DFT results

formula  system  theory  remark  ΔBE(Al 2p3/2) vs. the substrate peak [eV]
fluorinated α-Al2O3(0001), with 15.3 bridging F per nm²  surface Al atom (bonded to 2 F and 3 O, and to C of the adsorbate; 0.8 Å below the adsorbate-free surface's top heavy atom) beside reacted CH2 (turned into CH2F (with F from the slab, on Al)), coverage 0.73 per nm²  HSE06 ΔSCF on r2SCAN+rVV10 geometries  its lab check passed, but had no case like this; other products may be lower  -0.13